DFT results

Formula; Case; Theory; Remark; Oxygen-17 hyperfine interaction tensor eigenvalue closest to zero [MHz]; ¹⁷O principal hyperfine coupling constant (middle by magnitude) [MHz]; Largest-magnitude principal value of the ¹⁷O hyperfine tensor [MHz]; Core contribution to the ¹⁷O Fermi contact term [MHz]
monoclinic ZrO2; titanium replacing zirconium, charge +1, spin 1/2, about C1 symmetry, nucleus: O with 3 Zr at 2.05 to 2.14 Å, 2.74 Å from the atom with the most spin; HSE; a lower, rearranged state exists; 1.17; 1.47; -9.33; 2.83